Q: What does TASK give for K3TeF (Pm-3m) (under biaxial strain of -2.4% in the (001) plane)?
A: The directionally averaged hole effective mass (harmonic mean) is 0.905 mₑ.

Task: estimate the PW91 result for a nanosheet of CoNbS4 (+0.5% uniaxial strain along the shortest lattice vector) (remark: doubtful: so small a gap may close between the k-points).
Answer: calculated energy gap 0.02 eV

Q: What does PET-OMAD-S (machine-learned potential) give for NbTi3C4 (Pmmm) (-2.4% biaxial strain in the (001) plane)?
A: The volume per atom is 9.8 A^3/atom.

Q: What does PBEsol give for TaNb5CN5 (P3m1)?
A: The heat of formation is -1.07 eV per atom.